| Compound | Space group | Case | Functional | Remark | Result |
|---|---|---|---|---|---|
| CsI3 | Pnma | (001) surface, 10.5 Å film | DFT (PBE) | - | mean nearest-neighbour distance 3.195 Å; height difference between the highest and lowest nuclei in the film 10.29 Å; smallest interatomic separation 2.860 Å |
| orthorhombic In₄GaAs₅(1 0 0) surface | Imm2 | 8.6 Å film | DFT (PBE) | - | IP 4.91 eV |
| orthorhombic TiGe₂O₆ | C222 | - | MS2 | doubtful: it includes the strain energy of another functional's geometry | mixing energy relative to TiO₂ and GeO₂ in the P6222 structure -21.16 meV/atom |
| SrCdGeTe₄ | - | slab model of the (100) surface, about 13 Å thick (on the ordered crystal's own axes), with S for the outermost Te | HSE06@PBE | - | theoretical bandgap energy 1.34 eV |